First-principles data

cubic He$_{2}$MnMoF$_{6}$ (Fm$\bar{3}$m, no. 225); r2SCAN meta-GGA; E$_{f}$: -2.22 eV/atom
CeNiGa6 (P4/mmm); r2SCAN meta-GGA; E$_{f}$: -0.49 eV/atom
tetragonal Ti$_{2}$Lu$_{2}$O$_{5}$Se$_{2}$ (I4/mmm, no. 139); HSE06 hybrid DFT; E$_{f}$: -2.95 eV/atom
Mg2CoNi3 (P63/mmc); r2SCAN meta-GGA; E$_{f}$: -0.12 eV/atom
rhombohedral Mn$_{3}$Cu$_{2}$O$_{8}$ (R3m, no. 160); r2SCAN+U; E$_{f}$: -1.48 eV/atom
orthorhombic AgBa$_{2}$BS$_{4}$ (Amm2, no. 38); r2SCAN+rVV10; E$_{f}$: -1.45 eV/atom
monoclinic AlMg$_{3}$BN$_{4}$ (P2/m, no. 10); r2SCAN meta-GGA; E$_{f}$: -1.17 eV/atom
Zr4Sb2H (I4mm); r2SCAN meta-GGA; E$_{f}$: -0.75 eV/atom
monoclinic Cr$_{4}$Mn$_{3}$LaO$_{12}$ (C2/c, no. 15); r2SCAN+U; E$_{f}$: -2.31 eV/atom
TmNi4B4 (No. 137); DFT (PBE); E$_{f}$: -0.45 eV/atom
orthorhombic Rh$_{5}$Ni$_{2}$Li$_{7}$B$_{4}$ (Cmmm, no. 65); r2SCAN meta-GGA; E$_{f}$: -0.39 eV/atom
monoclinic LiB$_{6}$S$_{3}$ (C2/m, no. 12); DFT (PBE); E$_{f}$: -0.39 eV/atom
CsBaLaWO6 (R3); r2SCAN meta-GGA; E$_{f}$: -2.87 eV/atom
spinel Ni$_{2}$CuS$_{4}$; r2SCAN+rVV10; E$_{f}$: -0.45 eV/atom
tetragonal EuLi$_{2}$SiS$_{4}$ (I$\bar{4}$2m, no. 121); r2SCAN meta-GGA; E$_{f}$: -1.56 eV/atom
cubic Sb$_{3}$S$_{2}$Cl$_{5}$ (I$\bar{4}$3m, no. 217); r2SCAN meta-GGA; E$_{f}$: -0.63 eV/atom
Tl4Ba3O5 (R3m); r2SCAN+rVV10; E$_{f}$: -1.75 eV/atom
orthorhombic Ni$_{2}$Ce$_{4}$C$_{4}$N (Pmmm, no. 47); r2SCAN meta-GGA; E$_{f}$: -0.57 eV/atom
rhombohedral AlMoB$_{2}$O$_{6}$ (R$\bar{3}$, no. 148); r2SCAN+U; E$_{f}$: -2.72 eV/atom
tetragonal sodium hexafluorophosphate (NaPF$_{6}$) (I4/m, no. 87); r2SCAN meta-GGA; E$_{f}$: -2.95 eV/atom
Mn4Ni5As4 (P-43m); r2SCAN meta-GGA; E$_{f}$: -0.33 eV/atom
monoclinic Bi$_{3}$O$_{4}$HF$_{2}$ (Cm, no. 8), treated as non-magnetic; r2SCAN meta-GGA; E$_{f}$: -1.60 eV/atom
monoclinic Ni$_{3}$NaO$_{6}$ (Cm, no. 8); r2SCAN meta-GGA; E$_{f}$: -1.16 eV/atom
Lu3Hf4Nb3O20 (P-1); r2SCANh; E$_{f}$: -3.57 eV/atom